DFT results

## ordered Ta0.5Nb0.5WS4, 2D sheet
r2SCAN results
density of states within about 0.4 eV of the Fermi level: 0.377 states/eV per atom
energy of mixing from NbWS4 and TaWS4 as such sheets: -0.410 meV/atom